Simulation summary

NaHfTaWO8 [I-4] / r2SCAN / theoretical density 8.39 g/cm³ / formation energy with respect to competing phases 80 meV per atom / cohesive energy (E_coh) 6.70 eV atom⁻¹
triclinic (C2H4O)2(Cl2) [P-1] / r²SCAN+D4 / theoretical density 1.47 g/cm³
tetragonal CuFe2S4Tl [P4_122] / r²SCAN+rVV10 / theoretical density 4.62 g/cm³ / formation energy with respect to competing phases 59 meV per atom / cohesive energy (E_coh) 4.07 eV atom⁻¹
RbVF3 [P63/mmc] / r²SCAN+rVV10 / theoretical density 4.11 g/cm³ / formation energy with respect to competing phases 87 meV per atom / cohesive energy (E_coh) 4.73 eV atom⁻¹
monoclinic Co2O3 [C2/m] / r²SCAN+U+rVV10 / theoretical density 5.29 g/cm³ / formation energy with respect to competing phases 291 meV per atom; vs expt.: Co2O3 (phase not stated): density = 5.18 g/cm³ (given as specific gravity)
orthorhombic Ni2SiY2 [Immm] / r2SCAN / theoretical density 6.04 g/cm³ / formation energy with respect to competing phases 9 meV per atom / cohesive energy (E_coh) 5.09 eV atom⁻¹ / density of states at the Fermi energy 0.69 per eV per atom
W2IrC [P-6m2] / PBE / theoretical density 18.33 g/cm³ / formation energy with respect to competing phases 53 meV per atom / cohesive energy (E_coh) 8.17 eV atom⁻¹ / density of states at the Fermi energy 0.40 per eV per atom
monoclinic AlO6TaTi [Cm] / r2SCAN / theoretical density 5.91 g/cm³ / formation energy with respect to competing phases 104 meV per atom / cohesive energy (E_coh) 6.82 eV atom⁻¹
CoO2 [R-3m] / r²SCAN+rVV10 / theoretical density 5.15 g/cm³ / formation energy with respect to competing phases 120 meV per atom / cohesive energy (E_coh) 4.61 eV atom⁻¹
Li2MgGe [P63/mmc] / PBE / theoretical density 2.48 g/cm³ / cohesive energy (E_coh) 2.45 eV atom⁻¹ / density of states at the Fermi energy 0.08 per eV per atom
tetragonal AuBiNa [P4/nmm] / r2SCAN / theoretical density 9.19 g/cm³ / formation energy with respect to competing phases 90 meV per atom / cohesive energy (E_coh) 2.50 eV atom⁻¹ / density of states at the Fermi energy 0.39 per eV per atom
orthorhombic CaLu2O4 [Pnma] / r2SCAN / theoretical density 8.20 g/cm³ / formation energy with respect to competing phases 32 meV per atom / cohesive energy (E_coh) 6.80 eV atom⁻¹; vs expt.: density = 8.09 g/cm³ (CaFe2O4 type, single crystal, X-ray diffraction)
GdSI [P21/c] / r²SCAN+D3 / theoretical density 6.11 g/cm³ / formation energy with respect to competing phases 24 meV per atom; vs expt.: GdSI (hexagonal, P-6): density = 4.98 g/cm³ (X-ray density)
tetragonal Bi2IO4Sm [P4/mmm] / r²SCAN+rVV10 / theoretical density 8.43 g/cm³ / formation energy with respect to competing phases -88 meV per atom
tetragonal Al2C2Th3 [I4/mmm] / r2SCAN / theoretical density 8.71 g/cm³ / formation energy with respect to competing phases -2 meV per atom / cohesive energy (E_coh) 6.20 eV atom⁻¹ / density of states at the Fermi energy 0.30 per eV per atom
trigonal Fe8ScTi3 [P3m1] / r2SCAN / theoretical density 6.43 g/cm³ / formation energy with respect to competing phases 11 meV per atom / cohesive energy (E_coh) 4.82 eV atom⁻¹ / density of states at the Fermi energy 0.45 per eV per atom
anatase O2Ti / r²SCAN+U / theoretical density 3.86 g/cm³; vs expt.: density = 3.84 g/cm³ (anatase, specific gravity)
cubic I6Rb2Re [Fm-3m] / r²SCAN+rVV10 / theoretical density 5.20 g/cm³ / formation energy with respect to competing phases -24 meV per atom / cohesive energy (E_coh) 2.87 eV atom⁻¹
orthorhombic BaCuLaS3 [Cmcm] / PBE / theoretical density 4.74 g/cm³ / cohesive energy (E_coh) 4.88 eV atom⁻¹
monoclinic BiInO4Tl2 [C2/c] / r2SCAN / theoretical density 8.45 g/cm³ / formation energy with respect to competing phases 26 meV per atom / cohesive energy (E_coh) 3.74 eV atom⁻¹
ScPd [Pm-3m] / r2SCAN / theoretical density 7.03 g/cm³ / formation energy with respect to competing phases -67 meV per atom / cohesive energy (E_coh) 4.97 eV atom⁻¹ / density of states at the Fermi energy 0.60 per eV per atom
Ca2MnCl6 [C2/m] / r²SCAN+U / theoretical density 1.83 g/cm³ / formation energy with respect to competing phases 24 meV per atom
tetragonal AsBaCr [P4/nmm] / r²SCAN+rVV10 / theoretical density 5.74 g/cm³ / formation energy with respect to competing phases 112 meV per atom / cohesive energy (E_coh) 3.79 eV atom⁻¹ / density of states at the Fermi energy 0.08 per eV per atom
orthorhombic Mn2O4Sr [Cmmm] / r2SCAN / theoretical density 5.08 g/cm³ / cohesive energy (E_coh) 5.09 eV atom⁻¹